{"formula": "SrCaMg4Al4N8", "sg": "P1", "case": "+2.25% biaxial strain in the (001) plane", "xc": "r2SCAN", "strain energy per atom [meV atom⁻¹]": 10.17, "mean in-plane stress σ_∥ (positive = tensile) [GPa]": 5.953}
{"formula": "Ba6SiGeO2", "sg": "I-42m, no. 121", "case": "under uniaxial strain of +3% in the [110] direction", "xc": "PET-OMat-S (machine-learned potential)", "strain energy per atom [meV atom⁻¹]": 4.203, "uniaxial tensile stress (negative in compression) [GPa]": 1.366}